Q: What does r2SCAN+U give for TiICl2 [P-1]?
A: The crystallographic density D$_x$ is 3.23 g/cm3 and the signed distance to the hull of all other phases (positive above) is 4 meV/atom.

Q: What does r2SCAN+U give for tetragonal LuUF$_8$ [P-42m] (remark: the magnetic order is undecided)?
A: The largest local moment is 0.86 μ_B, the magnetization is 0.09 T and the energy gain of the FM state over the most stable alternative spin configuration is -0.1 meV per magnetic atom.

Task: estimate the r2SCAN+U+rVV10 result for rhombohedral K$_3$Mo$_2$Cl$_9$ [R3].
Answer: theoretical VBM–CBM gap 3.54 eV

Task: estimate the PBE force theorem result for triclinic MnIrF$_6$ [P-1] (transition: Néel).
Answer: Curie–Weiss temperature from the magnetic force theorem 262 K